Simulation summary

compound; symmetry; case; functional; remark; result
ZrCo2P2; P-3m1; -; DFT (PBEsol); -; formation energy from the elements -1.04 eV atom⁻¹
Hf2TiZrO8; I-4; neutral Zr-on-Hf antisite (8-fold site), 48-atom cell, from the pure elements; DFT (PBEsol); -; ΔEf 0.09 eV
Sr2PtNi3Ge4; C222, No. 21; Ni-site Cu (4-fold site), on 1 of 9 sublattice sites; MACE-MPA-0 (machine-learned potential); -; ΔE_sub 0.15 eV
W3Pd13; Amm2, No. 38; W-site Nb (next to 11 Pd and 1 W), on 1 of 6 sublattice sites; r2SCAN meta-GGA; -; "a-axis lattice constant 7.640 Å; b-axis lattice constant 7.924 Å; lattice parameter c 7.927 Å; average distance from the impurity site to the 12 nearest atoms 2.763 Å; volume change per atom 0.467 %"
Ag3Al; P4/mmm, No. 123; -; OFR2; -; density of states within about 0.4 eV of the Fermi energy 0.268 states/eV per atom
Sb4Te3; C2/m, No. 12; Sb-site Mn (site 4 of 4), on 1 of 24 sublattice sites; r2SCAN+rVV10; doubtful: it includes the strain energy of another functional's geometry; ΔE_sub -0.81 eV
VFe4Au; F-43m, No. 216; vanadium-site Hf, on 1 of 4 sublattice sites; DFT (PBEsol); doubtful; "a-axis lattice constant 6.658 Å; average distance from the impurity site to the 16 nearest atoms 2.821 Å; volume change per atom 1.709 %"
In3Al2Sb5; R3m; (11-20) surface, 9.0 Å film; WC; -; calculated direct band gap 1.141 eV
SrNiSi2; R-3m; Sb substituting for Si, 1 in 16; PET-OMat-S (machine-learned potential); -; ΔE_sub 0.48 eV
Sb10Se3; R-3m, No. 166; Se-site P (6-fold site), on 1 of 12 sublattice sites; r2SCAN+D3(BJ); -; density of states within about 0.4 eV of the Fermi energy 0.130 states/eV per atom
Pd5Au4Ag2; P-1, No. 2; (100) surface plane, 9.5 Å thin film; HSEsol; -; calculated band gap 0.00 eV
Nb4V2Mo3; P-3m1, No. 164; (10-10) surface plane, 7.8 Å thin film; DFT (PBEsol); -; calculated band gap 0.00 eV
Ti2Ir6B; Fm-3m; -; DFT-LDA; -; density of states within about 0.4 eV of the Fermi energy 0.397 states/eV per atom
SnGe4C2Si; I-4; -; HSE06 hybrid DFT; -; "optical absorption threshold at 10 per micron 2.361 eV; R(589 nm) 37.45 %; index of refraction at 589 nm 4.145; optical constant k at λ = 589 nm 0.183; index of refraction at 193 nm 1.911; optical constant k at λ = 193 nm 2.663"
In3Se2; Fdd2, No. 43; (100) surface plane, 6.1 Å thin film; HSE06 hybrid DFT; -; calculated band gap 0.00 eV
CsBi2F7; -; slab model of the (100) surface, thickness: approx. 7 Å, indexing: ordered cell, substitution: H for outermost F; DFT (PBEsol); -; IP 6.50 eV
RaSrBr4; R-3m, No. 166; neutral vacancy on the Br sublattice (10-fold site), cell size N_atoms = 24; r2SCAN meta-GGA; -; "total spin magnetic moment of the cell 0.999 μB; maximum local spin moment 0.044 μB"
Cs2YbBr4; I4/mmm, No. 139; -; LAK; -; atomic volume 40.8 Å³ per atom
Rh2Co3; I4/mmm, No. 139; (101) surface plane, 7.7 Å thin film; DFT (PBEsol); -; "avg. NN distance rNN 2.416 Å; geometric slab thickness excluding atomic radii 6.766 Å; separation of the closest pair of atoms 2.330 Å"
ScInAlN3; P2/m; neutral In vacancy (site 2 of 2), 48-atom cell; DFT (PBEsol); doubtful: the moment doesn't fit the electron count, so bands are partly filled on this k-mesh; "total spin magnetic moment of the cell 0.579 μB; maximum local spin moment 0.052 μB"
Pd6ZnSi; I4/mmm; (100) surface, 10.1 Å film; r2SCAN+rVV10; -; vacuum work function 4.96 eV
V2B3; Cmcm; -; r2SCAN meta-GGA; -; calculated band gap 0.00 eV
BaCuAs; I4_1md, No. 109; (110) surface plane, 9.4 Å thin film; r2SCAN meta-GGA; -; IP 3.24 eV
Cu2InAlS4; I-42m; (100) surface, 5.4 Å film; HSE06 hybrid DFT; -; calculated band gap 2.31 eV
Ti2Rh; I4/mmm, No. 139; Ti-site Sb, on 1 of 18 sublattice sites; r2SCAN meta-GGA; -; density of states within about 0.4 eV of the Fermi energy 0.595 states/eV per atom
Ba5ZnIn2; Pbam; (010) surface, 21.2 Å film; SOGGA; -; vacuum work function 2.10 eV
ordered Hf0.5Ti0.5ZrO; Pm, No. 6; -; HSE06 hybrid DFT; -; bulk modulus B0 184 GPa
NaCaYF6; P3, No. 143; neutral F interstitial, cell size N_atoms = 27; HSE06 hybrid DFT; -; "calculated largest spacing between adjacent energy levels near the Fermi level 6.195 eV; calculated E_LUMO − E_HOMO 3.731 eV; total spin magnetic moment of the cell 1 μB; maximum local spin moment 0.674 μB"
La4GeAs2; I-42d, No. 122; -; r2SCAN meta-GGA; -; "a-axis lattice constant 9.285 Å; lattice parameter c 9.272 Å"
MoCu; P4/mmm, No. 123; -; r2SCAN meta-GGA; -; atomic volume 13.6 Å³ per atom
NaTlO; Pmmn, No. 59; Tl-site Mn, on 1 of 8 sublattice sites; DFT (PBEsol); -; "total spin magnetic moment of the cell 4 μB; maximum local spin moment 3.397 μB"
FrCs2NbO4; I-42m, No. 121; -; DFT (PBEsol); -; CBM effective mass 0.44 m0